Task: estimate the r²SCAN+rVV10 result for AuBaF [#63].
Answer: visible light transmission (VLT) through a 10 nm film 60 %

Task: estimate the r2SCAN result for YMgO [Cmce].
Answer: visible light transmission (VLT) through a 10 nm film 42 %

Q: What does r²SCAN+rVV10 give for SnIrBa₂N [#123]?
A: The visible light transmission (VLT) through a 10 nm film is 49 %.

Q: What does r2SCAN give for SrPdPt2Si2 [P-3m1]?
A: The visible light transmission (VLT) through a 10 nm film is 34 %.

Q: What does r2SCAN give for YAsSe [I4/mmm]?
A: The visible light transmission (VLT) through a 10 nm film is 59 %.

Task: estimate the r²SCAN+rVV10 result for BaCuSb3 [Cmcm].
Answer: visible light transmission (VLT) through a 10 nm film 26 %

Q: What does r2SCAN give for SnHfS₂ [#166]?
A: The visible light transmission (VLT) through a 10 nm film is 51 %.

Task: estimate the r2SCAN result for Au₂Pd₂Sr₃Ge₄ [#71].
Answer: visible light transmission (VLT) through a 10 nm film 36 %

Q: What does r²SCAN+rVV10 give for ScSe2S [Cmcm]?
A: The visible light transmission (VLT) through a 10 nm film is 45 %.

Q: What does r2SCAN give for SnMg₂S [#166]?
A: The visible light transmission (VLT) through a 10 nm film is 38 %.

Task: estimate the r2SCAN result for Nb₃Ba₄O₁₀ [#139].
Answer: visible light transmission (VLT) through a 10 nm film 96 % and spectral extent of optical hyperbolicity 0.00 eV

Task: estimate the r²SCAN+rVV10 result for BaSbP [P21/m].
Answer: visible light transmission (VLT) through a 10 nm film 40 %

Task: estimate the r²SCAN+rVV10 result for CaSrSb₂As₂ [#6].
Answer: visible light transmission (VLT) through a 10 nm film 36 %

Task: estimate the r²SCAN+rVV10 result for AlBiS₂ [#156].
Answer: visible light transmission (VLT) through a 10 nm film 41 %

Task: estimate the r2SCAN result for IrNi₂Sr [#160].
Answer: visible light transmission (VLT) through a 10 nm film 28 %

Task: estimate the r2SCAN result for IrCuCa₂N₂ [#47].
Answer: visible light transmission (VLT) through a 10 nm film 53 %

Q: What does r²SCAN+rVV10 give for YTe₃ (yttrium tritelluride) [#63]?
A: The visible light transmission (VLT) through a 10 nm film is 56 %.

Q: What does r²SCAN+rVV10 give for TaSe₃ (tantalum triselenide) [#11]?
A: The visible light transmission (VLT) through a 10 nm film is 51 %.

Q: What does r2SCAN give for Ag₂SbTe [#38]?
A: The visible light transmission (VLT) through a 10 nm film is 40 %.

Q: What does r2SCAN give for LaAs₂ (lanthanum diarsenide) [#141]?
A: The visible light transmission (VLT) through a 10 nm film is 33 %.

Task: estimate the r2SCAN result for CaAsO₃ [#63].
Answer: visible light transmission (VLT) through a 10 nm film 82 %

Task: estimate the r2SCAN result for UAsS [#129].
Answer: visible light transmission (VLT) through a 10 nm film 50 %

Q: What does r2SCAN give for Ga₂Pt₂MgCa [#164]?
A: The visible light transmission (VLT) through a 10 nm film is 37 %.

Q: What does r2SCAN give for Li₉Ge₄ [#63]?
A: The visible light transmission (VLT) through a 10 nm film is 59 %.